First-principles data

orthorhombic (Pca2_1) Hf0.5Zr0.5O2(001) ferroelectric capacitor with Mo(110) electrodes at zero bias, 8-cation-layer monodomain film, cation-ordered, sharp interfaces, bcc Mo electrodes strained to the film lattice, 1/2 excess H per terminal cation at the top interface, P referenced to cubic fluorite and directed away from the top electrode by RPBE on r2SCAN+rVV10 geometries (remark: the same calculation in HSE06 missed its lab check) => n-type Schottky barrier with polarisation pointing away from the interface 1.39 eV, Schottky barrier for electrons ΦBn (P toward the contact) 1.24 eV, hole Schottky barrier height with polarization pointing away from the interface 2.76 eV, hole SBH at the interface on the head side of the polarization vector 2.91 eV
orthorhombic (Pca2_1) Hf0.5Zr0.5O2(001) ferroelectric capacitor with W(110) electrodes at zero bias, 8 cation planes thick, ordered alloy, bcc W strained to fit the film, abrupt single-domain model, polarization counted from cubic fluorite, with Ta in place of all the outermost cations and 1/2 O added for each outermost cation at its top interface, polarized toward the top interface by HSE06 band edges on the r2SCAN+rVV10 line-up (remark: this method missed its lab check) => n-type Schottky barrier with polarisation pointing away from the interface 1.97 eV, Schottky barrier for electrons ΦBn (P toward the contact) 1.63 eV, hole Schottky barrier height with polarization pointing away from the interface 3.80 eV, hole SBH at the interface on the head side of the polarization vector 4.14 eV
P4mm BaTiO3(001) ferroelectric capacitor with SrO-terminated SrRuO3(001) top and bottom electrodes in short circuit, 17 cation planes thick, ending in TiO2, cubic perovskite SrRuO3 strained to fit the film, abrupt single-domain model, with Zr in place of all the outermost cations at its top interface, polarized toward the top interface by LDA on r2SCAN+rVV10 geometries (remark: the same calculation in HSE06 missed its lab check) => n-type Schottky barrier with polarisation pointing away from the interface 0.87 eV, Schottky barrier for electrons ΦBn (P toward the contact) 0.32 eV, hole Schottky barrier height with polarization pointing away from the interface 0.89 eV, hole SBH at the interface on the head side of the polarization vector 1.44 eV